DFT results

Ti17Ta3PtAu11C16 in P3m1 by r2SCAN → density ρ 10.57 g/cm³, energy above the lowest-energy combination of other phases 19 meV/atom, cohesive energy per atom 6.37 eV per atom, electronic DOS g(E$_{F}$) 0.40 per eV per atom
(010) BaSr$_{5}$V$_{2}$O$_{8}$(AsO$_{4}$)$_{2}$ surface in #2 by band alignment (HSE06, as a correction to r²SCAN) (remark: about 2.4 eV less on a face of like energy) → HSE06 conduction band offset relative to GaN 3.00 eV
(10-11) LiBaSb surface in #194 by r²SCAN+rVV10 (remark: perhaps lowered by a distortion) → surface energy per unit area 0.68 J/m²
Cd$_{4}$TaNb$_{3}$O$_{14}$ in #166 by r2SCAN → net spin moment 0.00 Bohr magnetons per atom
BeCN$_{2}$ in #119 by r2SCAN → bulk modulus B 126 GPa
Ba$_{3}$Ti$_{3}$O$_{6}$(BO$_{3}$)$_{2}$ in #189 by r²SCANh → theoretical energy band gap 3.51 eV
KNa$_{3}$Ga$_{4}$Te$_{8}$ in #4 by r2SCAN → cell volume per atom 33.4 Å^3/atom
Pd12Cu3Sb4 in I-43d by r2SCAN → density ρ 10.82 g/cm³, energy above the lowest-energy combination of other phases 79 meV/atom, cohesive energy per atom 4.03 eV per atom, electronic DOS g(E$_{F}$) 0.44 per eV per atom
K$_{4}$Zn$_{3}$H$_{2}$F$_{8}$ in #139 by r2SCAN → STH binding energy 1.10 eV, hole polaron level depth (ε$_{pol}$ − E$_{VBM}$) 2.49 eV
Mg2MnGeO6 in R3 by r²SCAN+U → rigidity modulus 106 GPa, Young's modulus 267 GPa
KNaPd$_{2}$P$_{4}$ in #2 by r2SCAN → cell volume per atom 18.4 Å^3/atom
Ba$_{3}$Al$_{4}$O$_{9}$ in #182 by HSE06 → net spin moment 0.00 Bohr magnetons per atom